Calculated properties

scalar-relativistic r2SCAN run on pair of neutral Li and Na atoms in vacuum, lowest electronic state found, positive if the Na end is positive finished: dipole moment at a separation of 0.6 Å = 0.97 D, dipole moment at a separation of 0.7 Å = 1.25 D, dipole moment at a separation of 0.8 Å = 1.25 D, dipole moment at a separation of 0.9 Å = 1.16 D, dipole moment at a separation of 1 Å = 1.04 D, dipole moment at a separation of 1.1 Å = 0.92 D
PBE0-D3(BJ) run on gaseous ZnMe2(NH3) finished: molecular dipole = 3.78 D, HOMO energy level = -6.46 eV, computed ε_LUMO − ε_HOMO = 5.79 eV, zero-point correction = 281.5 kJ/mol, standard molar entropy at 298 K = 401 J/(mol K), wavenumber of the strongest IR-active mode in the harmonic approximation = 1109 cm-1
PBE0-D3(BJ) run on gaseous TeMe(nPr) finished: molecular dipole = 1.51 D, HOMO energy level = -5.65 eV, computed ε_LUMO − ε_HOMO = 5.15 eV, zero-point correction = 342.5 kJ/mol, standard molar entropy at 298 K = 379 J/(mol K), wavenumber of the strongest IR-active mode in the harmonic approximation = 3127 cm-1
ωB97M-V without VV10//ωB97X-D3(BJ) run on gaseous TeH(SiH3), name: hydrido(silyl)tellurium finished: μ_tot = 0.57 D
scalar-relativistic r2SCAN run on pair of neutral Be and Xe atoms in vacuum, lowest electronic state found, positive if the Xe end is positive finished: dipole moment at a separation of 0.125 Å = 2.17 D, dipole moment at a separation of 0.15 Å = 2.54 D, dipole moment at a separation of 0.2 Å = -3.67 D, dipole moment at a separation of 0.25 Å = -3.13 D, dipole moment at a separation of 0.3 Å = -3.45 D, dipole moment at a separation of 0.35 Å = 3.10 D
scalar-relativistic r2SCAN run on pair of neutral Mo and Sn atoms in vacuum, lowest electronic state found, positive if the Sn end is positive finished: dipole moment at a separation of 1.4 Å = -1.56 D, dipole moment at a separation of 1.5 Å = 0.17 D, dipole moment at a separation of 1.6 Å = -0.26 D, dipole moment at a separation of 1.8 Å = -0.90 D, dipole moment at a separation of 2 Å = -1.36 D, dipole moment at a separation of 2.2 Å = -1.71 D
ωB97M-V without VV10//ωB97X-D3(BJ) run on gaseous LuI2, name: lutetium diiodide finished: μ_tot = 1.82 D
scalar-relativistic r2SCAN run on an isolated pair of neutral P and Ir atoms, lowest electronic state found, positive if the Ir end is positive finished: dipole moment at a separation of 0.25 Å = -3.28 D, dipole moment at a separation of 0.3 Å = -4.17 D, dipole moment at a separation of 0.35 Å = -3.25 D, dipole moment at a separation of 0.4 Å = -3.02 D, dipole moment at a separation of 0.45 Å = -2.37 D, dipole moment at a separation of 0.5 Å = -1.86 D
ωB97X-D3(BJ) run on gaseous Pt(SiH2Cl)(CH3)2Cl finished: μ_tot = 4.34 D
ωB97M-V without VV10//ωB97X-D3(BJ) run on gaseous AlH(NiPr2), name: (diisopropylamido)hydridoaluminium finished: μ_tot = 1.28 D
scalar-relativistic r2SCAN run on pair of neutral Al and Mn atoms in vacuum, lowest electronic state found, positive if the Mn end is positive finished: dipole moment at a separation of 0.45 Å = 4.15 D, dipole moment at a separation of 0.5 Å = 3.26 D, dipole moment at a separation of 0.6 Å = 1.91 D, dipole moment at a separation of 0.7 Å = 0.50 D, dipole moment at a separation of 0.8 Å = -0.71 D, dipole moment at a separation of 0.9 Å = 1.91 D
PBE0-D3(BJ) run on gaseous GeH2(NMe2)2 finished: molecular dipole = 0.09 D, HOMO energy level = -6.07 eV, computed ε_LUMO − ε_HOMO = 5.85 eV, zero-point correction = 472.4 kJ/mol, standard molar entropy at 298 K = 421 J/(mol K), wavenumber of the strongest IR-active mode in the harmonic approximation = 2957 cm-1